LiCrSe2 (P-3m1), (10-10) surface, slab thickness = 9.5 Å
functional: hybrid DFT (HSE06)
surface energy: 0.69 J/m2

In4PAsSb2 (P3m1), (11-20) surface, 8.8 Å film
functional: HISS+SOC
remark: doubtful: it includes the strain energy of another functional's geometry
surface energy: 0.42 J/m2